DFT results

crystal & symmetry & case & theory & remark & result \\
\hline
BaHfO2S & P4/mmm & - & DFT-r2SCAN & doubtful & hole mass (harmonic mean over directions) 1.598 m_e \\
Li2Nb4O11 & No. 12 & under an applied pressure of 9 GPa & rev-vdW-DF2 & doubtful & hole mass (harmonic mean over directions) 1.844 m_e \\
ZnCdC2O6 & No. 148 & - & r2SCAN+D3(BJ)-ATM & - & hole mass (harmonic mean over directions) 1.720 m_e \\
Ga8PAs6Sb & No. 25 & +2% isotropic strain within the (001) plane & GLLB-SC & - & hole mass (harmonic mean over directions) 0.078 m_e \\
Na2HgI4 & No. 82 & (001)-plane biaxial strain: +2%, cell clamped out of plane & DFT-PBEsol & - & hole mass (harmonic mean over directions) 0.895 m_e; energy relative to the unstrained cell 1.618 meV/atom; mean in-plane stress, positive in tension 0.348 GPa \\
orthorhombic silicon diphosphide & No. 55 & - & r2SCAN+D3(BJ) & - & hole mass (harmonic mean over directions) 0.680 m_e \\
ordered Ga0.5Al0.5N & No. 8 & -2.4% isotropic strain within the (100) plane & GLLB-SC & - & hole mass (harmonic mean over directions) 0.763 m_e \\
W2Mo2S5Se3 & No. 6 & +2.4% uniaxial deformation along [100], cell otherwise fixed & GFN1-xTB (tight binding) & - & hole mass (harmonic mean over directions) 0.965 m_e; energy relative to the unstrained cell 5.118 meV/atom; uniaxial stress, positive in tension 3.684 GPa \\
ordered W0.75Mo0.25S2 & No. 44 & -2% isotropic strain within the (010) plane & GFN1-xTB (tight binding) & - & hole mass (harmonic mean over directions) 1.077 m_e \\
Sr2ZrTiO6 & Amm2 & on the lattice of Ba2ZrTiO6 & DFT-PBE & - & hole mass (harmonic mean over directions) 1.624 m_e \\
KMgLuN2 & No. 115 & under an applied pressure of 3 GPa & mBJ & - & hole mass (harmonic mean over directions) 3.284 m_e \\
SnGe5N8 & R-3m & +2% uniaxial strain along [1-100], other dimensions held & DFT-PBE & doubtful & hole mass (harmonic mean over directions) 0.837 m_e \\
cubic BaZrO3 & Pm-3m & +3% biaxial strain in the (001) plane & DFT-r2SCAN & doubtful & hole mass (harmonic mean over directions) 1.299 m_e \\
magnesium metasilicate & No. 155 & +2.4% uniaxial deformation along [1-100], cell otherwise fixed & PBEsol+D3 & doubtful & hole mass (harmonic mean over directions) 2.507 m_e \\
scheelite-type LuVO4 & I41/a & - & DFT-r2SCAN & - & hole mass (harmonic mean over directions) 2.095 m_e \\
Cd4Mn2S3Se3 & No. 156 & - & revTPSS & - & hole mass (harmonic mean over directions) 0.361 m_e; largest spin moment on one atom 4.418 μB \\
Al6P5As & No. 156 & under an applied pressure of 2 GPa & DFT-PBEsol & - & hole mass (harmonic mean over directions) 0.387 m_e \\
ZrSi5N8 & No. 166 & - & DFT-PBEsol & - & hole mass (harmonic mean over directions) 0.634 m_e; shear modulus (Hill average) 181.9 GPa; Young's modulus (Hill average) 442.6 GPa; elastic constant C11 540.6 GPa; elastic constant C12 141.4 GPa \\
Hf3ZrS4Se4 & No. 156 & (0001)-plane biaxial strain: +2.4%, cell clamped out of plane & DFT-PBE & - & hole mass (harmonic mean over directions) 0.679 m_e \\
Cd5HgS3Se3 & No. 156 & - & revPBE & - & hole mass (harmonic mean over directions) 0.192 m_e \\
Sr2LaNbO6 & No. 25 & +1.5% isotropic strain within the (001) plane & DFT-PBEsol & doubtful & hole mass (harmonic mean over directions) 3.579 m_e \\
magnesium nitride chloride & No. 166 & - & DFT (LDA) & doubtful & hole mass (harmonic mean over directions) 0.626 m_e \\
ordered Cd0.5Zn0.5Se & No. 156 & - & PBE+D3(BJ) & - & hole mass (harmonic mean over directions) 0.250 m_e \\
Ba2HfZrO6 & No. 123 & -2.4% isotropic strain within the (110) plane & SCAN & - & hole mass (harmonic mean over directions) 1.274 m_e; energy relative to the unstrained cell 19.99 meV/atom; mean in-plane stress, positive in tension -9.218 GPa \\